[GGA-PBEsol] hexagonal MgTa3B8 in P6/mmm: cell volume per atom = 9 Å3/atom
[GGA-PBEsol] trigonal CsSrScI6 in P312: shear modulus (VRH average) = 2.53 GPa, Young's modulus E in the Hill approximation = 6.90 GPa, C11 = 15.70 GPa, C12 = 10.45 GPa, C13 = 7.31 GPa
[LDA] monoclinic ordered AlSe0.75S0.25 in Cm: calculated E_gap = 1.0 eV
[HSE06] Sr2HfPtO6 in C2/m, +3% biaxial strain in the (001) plane: calculated Eg^dir = 3.405 eV
[GGA-PBEsol] orthorhombic HfTi2O in Cmmm: DOS within ~0.2 eV of EF = 0.513 states/eV per atom, average vF = 3.305 10⁵ m/s, shear modulus (VRH average) = 100.2 GPa, Young's modulus E in the Hill approximation = 249.2 GPa, polycrystalline Poisson's ratio ν (Hill average) = 0.243, polycrystalline longitudinal elastic wave velocity vl = 5.892 km s⁻¹
[HISS+SOC] trigonal Al3PSb2 in P3m1, with the lattice vectors of Ga3PSb2: calculated E_gap = 0.8 eV
[r2SCAN0] LiRuBr4 in I-4 (remark: doubtful: a missing or small moment may come from starting with too little spin, or none): magnetic moment = 0.2 μ_B/atom
[r2SCAN+D3(BJ)] Al2N in R-3m: cell volume per atom = 11 Å3/atom
[rSCAN] TiCuAl2 in P4/mmm (remark: doubtful: it includes the strain energy of another functional's geometry): E_form = -0.4 eV per atom
[HSE06] hexagonal La2PdCuGe2 in P-6m2, at a pressure of 3 GPa: cell volume per atom = 22 Å3/atom
[r²SCAN] Ag2CdGeS2Se2 in Fmm2: electron band mass = 0.10 m0
[r2SCAN+rVV10] monoclinic ordered Sn0.5Ge0.5TiO3 in Pm: hole effective mass (harmonic mean over directions) = 1.763 m0, highest Γ-point phonon frequency of the simulation cell = 809.9 cm^-1
[TASK] orthorhombic TaMnIrRh in Pmmm: DOS within ~0.4 eV of EF = 0.567 states/eV per atom, spin polarisation near the Fermi level = -32.36 %, largest local magnetic moment (spin contribution) = 3.727 μ_B
[r2SCAN-L] tetragonal Cd2AsBr in I-42d: E_form = -0.5 eV per atom
[r²SCAN] SnPb3S3Se in Pmmm: cell volume per atom = 27 Å3/atom
[rev-vdW-DF2] orthorhombic HfTi2Fe3Al6 in Imm2 (remark: doubtful: it includes the strain energy of another functional's geometry): E_form = -0.4 eV per atom
[r²SCAN] cubic HfRuRhGa in F-43m: cell volume per atom = 15 Å3/atom
[HSE12] tetragonal LaScRh in P4/nmm: cell volume per atom = 24 Å3/atom
[HSEsol] Ti2C in Pbcn: calculated E_gap = 0.0 eV
[LDA] In2Al4N3Sb3 in P3m1: DOS within ~0.4 eV of EF = 0.211 states/eV per atom
[r²SCAN] rhombohedral ZrTiNSe in R3m: electron-phonon resistivity at 300 K = 39 μΩ cm
[GGA-PBEsol] orthorhombic ordered In0.25Al0.75As in Pmm2 (remark: doubtful): total (electronic + ionic) dielectric constant = 13
[HSE06+D3(BJ)] GaSe in C2/m: calculated E_gap = 1.5 eV [measured: GaSe (phase not stated): band gap = 2.13 eV (0 K)]
[r2SCAN+rVV10] rhombohedral GeSb2Se4 in R-3m, uniaxial strain ∥ [0001]: -0.75%: average transverse strain = 0.137 %